Tl2InSbS4 (P-42m) was studied in PET-OMAD-S (machine-learned potential), where its E_f equals -0.21 eV per atom.

Within MACE-MPA-0 (machine-learned potential), Au3In5Sn3Sb (Amm2) is found to have an E_f of -0.12 eV per atom.

Within BLYP, GeCPb6 (Cm) (remark: doubtful: it includes the strain energy of another functional's geometry) is found to have an E_f of 0.37 eV per atom.

HgMnS2 (P3m1) was studied in PBEsol (remark: doubtful: it includes the strain energy of another functional's geometry), where its E_f equals -0.26 eV per atom.

ordered Ta0.5Nb1.5AsN (Pmm2) was studied in WC (remark: doubtful: it includes the strain energy of another functional's geometry), where its E_f equals -0.68 eV per atom.

Within r²SCAN, KAg2BN2 (I4/mmm) is found to have an E_f of -0.02 eV per atom.

Within LDA, MgMoO4 (I41/amd) (remark: doubtful: it includes the strain energy of another functional's geometry) is found to have an E_f of -2.55 eV per atom. In the lab, MgMoO4 (C2/m) shows a formation enthalpy of -329.9 kcal/mol (298 K).

Sn2CSe6 (C222) was studied in r²SCAN, where its E_f equals 0.26 eV per atom.

Within LDA, TiTaCSi (R3m) (remark: doubtful: it includes the strain energy of another functional's geometry) is found to have an E_f of -0.63 eV per atom.

CdVO3 (Cmcm) was studied in r2SCAN+rVV10 (remark: doubtful: it includes the strain energy of another functional's geometry), where its E_f equals -2.11 eV per atom.

Within PBEsol, Sn2Pb3Si3 (R3m) is found to have an E_f of 0.26 eV per atom.

PbZrO3 (Pbam) was studied in r²SCAN, where its E_f equals -2.77 eV per atom.

In2GaPSb2 (P3m1) was studied in PBEsol, where its E_f equals -0.09 eV per atom.

Within PBE, Y6Ni2Cd (Immm) is found to have an E_f of -0.30 eV per atom.

PtNi4CuAl6 (Pm) was studied in PET-OMat-S (machine-learned potential), where its E_f equals -0.64 eV per atom.

Within SevenNet-l3i5 (machine-learned potential), Al3V3N8 (Pm) is found to have an E_f of -0.87 eV per atom.

Y3Sc4N7 (R-3m) (R-3m order with 14% unlike pairs) was studied in TPSS (remark: doubtful: it includes the strain energy of another functional's geometry), where its E_f equals -1.89 eV per atom.

Within WC, orthorhombic ZnGeN2 (Pna21) (remark: doubtful: it includes the strain energy of another functional's geometry) is found to have an E_f of -0.28 eV per atom.

ordered Cs0.5Rb0.5PbI3 (P4/mmm) was studied in PBEsol, where its E_f equals -1.12 eV per atom.

TaSiC2 (Pm) was studied in RPBE (remark: doubtful: it includes the strain energy of another functional's geometry), where its E_f equals 0.04 eV per atom.

Within PBE, Pr2Co2Pt6As (Amm2) is found to have an E_f of -0.68 eV per atom.

Within MACE-MPA-0+D3(BJ) (machine-learned potential), CaIrO3-type Ga2O3 (Cmcm) is found to have an E_f of -1.85 eV per atom. Experimentally, Ga2O3 (C2/m) has a formation enthalpy of -1080 kJ/mol (298 K).

Within PBE, ordered Cd0.5Mg0.5Te (P3m1) is found to have an E_f of -0.67 eV per atom.

Within SevenNet-0 (machine-learned potential), NiCu2Al (F-43m) is found to have an E_f of -0.29 eV per atom.

Within PET-OMat-S (machine-learned potential), HfTi2Mo3N6 (P3m1) is found to have an E_f of -0.96 eV per atom.

ordered Ti0.5Zr0.5S2 (P3m1) was studied in PBE+D3(BJ), where its E_f equals -1.50 eV per atom.

Cs2AuBiBr6 (P4/mmm) was studied in WC, where its E_f equals -1.24 eV per atom.

Within PBE, HfSi2N4 (Cc) is found to have an E_f of -1.13 eV per atom.

Within TPSS, Ni2PAsSe6 (Cm) (remark: doubtful: it includes the strain energy of another functional's geometry) is found to have an E_f of -0.11 eV per atom.

AgInSn2 (C2/m) was studied in PBE, where its E_f equals 0.06 eV per atom.

Within LDA, filled skutterudite CeFe4P12 (Im-3) is found to have an E_f of -0.84 eV per atom.

ScTiC2 (R-3m) was studied in PBEsol, where its E_f equals -0.57 eV per atom.